Computed values

According to PBEsol, the band of the antisymmetric deformation of CH3 bonded to C (8 modes per cell) at the reacting site after the step O-SiMe3* + [AlMe2(OiPr)]2 → O-Al2Me3(OiPr)2* + SiMe4 (earlier: SiMe3(NMe2) binds at O-H and loses NMe2 as HNMe2) on α-cristobalite SiO2(101) surface with 4.9 single silanol groups per nm² (1.6 nm² cell) (remark: not checked against measurements; the product may have lower forms; rough, from few k-points) has an IR intensity per cell summed over both in-plane directions of 29 km/mol.